Computed values

## Y2InGaO6 (space group P-6m2)
MACE-MPA-0+D3(BJ) (machine-learned potential) results
formation energy: -2.86 eV per atom

## Ca2TiPtO6 (space group C2/m)
PBEsol results
formation energy: -2.45 eV per atom

## LiAgCl2 (space group P4/mmm)
WC results
remark: doubtful: it includes the strain energy of another functional's geometry
formation energy: -1.12 eV per atom

## YInN2 (space group P21/m)
r2SCAN results
remark: doubtful: it includes the strain energy of another functional's geometry
formation energy: -0.98 eV per atom